Simulation summary

Crystal & Space group & System & Theory & Formation energy [eV per atom] & experiment \\
\hline
BaGa2SiS6 & P1 & - & r2SCAN+rVV10 & -1.24 & - \\
Lu5YCu4 & P4/m & - & r2SCAN & -0.16 & - \\
Cs$_2$HfI$_6$ & No. 164 & - & r2SCAN+rVV10 & -1.44 & - \\
gamma-GaSe & No. 160 & - & optB86b-vdW & -0.56 & GaSe (phase not stated): formation enthalpy -38.5 kcal/mol, or -0.835 eV/atom (298 K) \\
RbCuO & No. 62 & - & r2SCAN+rVV10 & -1.06 & - \\
TaNbS$_2$Cl$_2$ & No. 156 & - & vdW-DF-cx & -1.32 & - \\
Zn$_2$(TeO$_3$)Cl$_2$ & No. 14 & - & r2SCAN+D4 & -1.40 & - \\
Ba$_2$LaN$_2$Cl & No. 7 & - & r2SCAN+rVV10 & -1.61 & - \\
Cu3AuB4Se8 & P-4 & - & r2SCAN+rVV10 & -0.12 & - \\
LiAuSn & No. 62 & - & r2SCAN & -0.32 & - \\
Ti$_5$Ru$_6$Sb$_3$ & No. 160 & - & r2SCAN & -0.63 & - \\
AgSbI$_4$ & No. 15 & - & r2SCAN+rVV10 & -0.33 & - \\
TiPt8 & I4/mmm & - & r2SCAN & -0.49 & - \\
2H-NbS$_2$ & No. 194 & NSP calculation & r2SCAN & -1.20 & NbS2 (phase not stated): formation enthalpy -356 kJ/mol (298.15 K) \\
Li$_6$NiCo$_2$O$_6$F$_3$ & No. 14 & - & r2SCAN+U & -2.15 & - \\
La$_5$DyAl$_2$ & No. 59 & - & r2SCAN & -0.24 & - \\